Computed values

Al2SeS (space group #187), cell parameters taken from Ga2SeS; PBE+D3(BJ) (remark: without LO-TO splitting); ω_max(Γ) 477 cm^-1
GaY3N4 (space group #156); HSEsol; calculated bandgap energy 1.69 eV